First-principles data

r²SCAN predicts that an atomically thin sheet of CrCl3 (chromium chloride) has an ionization potential of 7.65 eV.
r²SCAN predicts that a sheet of SnGeO2 (+2.4% uniaxial strain along a shortest lattice vector) has an ionization potential of 5.70 eV.
r²SCAN predicts that an atomically thin sheet of TlBr (thallium bromide) has an ionization potential of 5.70 eV.
PBE gives an atomically thin sheet of SnGeSe2 (remark: doubtful) an ionization potential of 4.73 eV.
PBE predicts that a sheet of CdCl2 has an ionization potential of 8.05 eV.
PBE+D3 predicts that an atomically thin sheet of Bi4Sb2Te9 (remark: doubtful) has an ionization potential of 5.14 eV.
PBE gives an atomically thin sheet of Bi3AsSe6 (uniaxial ε = +2.4% along the shortest lattice translation) (remark: doubtful) an ionization potential of 5.85 eV.
PBE gives an atomically thin sheet of Hf2ZrS3Se3 (uniaxial ε = +1% along the shortest lattice translation) an ionization potential of 5.76 eV.
HSE06@PBE predicts that an atomically thin sheet of Bi2Te3 (bismuth telluride) has an ionization potential of 5.59 eV.
PBE+D3(BJ) predicts that a sheet of MgZnPI (+3% uniaxial strain in its plane, at right angles to a shortest lattice vector) (remark: doubtful) has an ionization potential of 3.22 eV.
HSE06 gives an atomically thin sheet of MoTe2 (molybdenum telluride) (biaxially strained in plane by +2%) an ionization potential of 5.32 eV.
r²SCAN gives an atomically thin sheet of HfSe2 (hafnium selenide) an ionization potential of 5.94 eV.
LDA predicts that an atomically thin sheet of WMoO6 (tungsten molybdenum oxide) (remark: doubtful) has an ionization potential of 9.02 eV.
LAK predicts that an atomically thin sheet of GaN (gallium nitride) has an ionization potential of 5.51 eV.
LDA gives a sheet of WS2 an ionization potential of 5.93 eV.
r²SCAN+D3(BJ) predicts that a sheet of TlGaSSe (remark: doubtful) has an ionization potential of 6.09 eV.
r²SCAN predicts that an atomically thin sheet of HfTiS6 (hafnium titanium sulfide) (biaxially strained in plane by -2%) (remark: doubtful) has an ionization potential of 5.81 eV.
PBEsol predicts that an atomically thin sheet of As4SSe5 has an ionization potential of 5.27 eV.
PBE+D3 predicts that an atomically thin sheet of GaSe (gallium selenide) (+3% in-plane uniaxial strain perpendicular to the shortest lattice vector, other dimensions fixed) has an ionization potential of 5.75 eV.
RPBE gives an atomically thin sheet of Hf3Zr2S10 (hafnium zirconium sulfide) (uniaxial ε = +1% along the shortest lattice translation) an ionization potential of 6.40 eV.
LDA gives an atomically thin sheet of Ga2SeS (remark: doubtful) an ionization potential of 6.20 eV.
PBE predicts that an atomically thin sheet of MgCl2 (magnesium chloride) has an ionization potential of 8.27 eV.
LDA gives an atomically thin sheet of ZrPI (remark: doubtful) an ionization potential of 6.48 eV.
PBE predicts that an atomically thin sheet of Ge2AsP (biaxially strained in plane by +3%) (remark: doubtful) has an ionization potential of 5.36 eV.